r²SCAN run on AlBa3O5 (I4/mcm), substitutional Y on the Ba site (10-fold site), 1 of 24 replaced finished: density of states within about 0.4 eV of the Fermi level = 0.780 states/eV per atom
GGA-PBEsol run on PdMg3 (P63cm), neutral O in an interstitial position, 24 atoms/cell finished: density of states within about 0.4 eV of the Fermi level = 0.386 states/eV per atom
HISS run on NiRuCa2Ge2 (P-4m2) finished: density of states within about 0.4 eV of the Fermi level = 0.381 states/eV per atom
LAK run on BiBa2 (I4/mmm), substitutional Sn on the Bi site, with 25% tin finished: density of states within about 0.4 eV of the Fermi level = 0.401 states/eV per atom